Computed values

Crystal & Symmetry & Case & Method & Remark & Result \\
\hline
Sn2Ru3S2 & R-3m & H_i^0 defect, calculated in a cell of 28 atoms & r²SCAN+SOC & - & density of states within about 0.4 eV of the Fermi energy 0.737 states/eV per atom \\
PtLa2Ba & R-3m & (11-20) surface, 10.6 Å thick film & r²SCAN & - & E_surf 0.69 J/m2 \\
Zn2CaRb2Se4 & C2/m & (010) surface, 8.2 Å thick film & PBEsol & - & E_vac − E_CBM 2.85 eV \\
MoN & P3m1 & Sc substituting for Mo, 1 in 18 & PET-MAD-S 1.6 (machine-learned potential) & - & substitution energy -3.56 eV \\
AuLa4Br5 & C2/m & (010) surface, 8.1 Å thick film & HSEsol & doubtful: it includes the strain energy of another functional's geometry & E_surf 0.57 J/m2 \\
GaZnNi & P42/mmc & Fe_Ni defect, 25% Fe doping & r²SCAN & - & lattice parameter a 4.123 Å; lattice parameter c 5.200 Å; average nearest-neighbor distance at the 10-coordinate dopant site 2.457 Å; change in cell volume per atom 0.013 % \\
Cu4BaAs2 & R-3m & Sn_As defect, 1 in every 8 substituted & PBEsol & - & density of states within about 0.4 eV of the Fermi energy 0.315 states/eV per atom \\
Ni7HfAs2 & I4/mmm & (100) surface, 3.7 Å thick film & PBEsol+DMFT & - & calculated band gap Eg 0.00 eV \\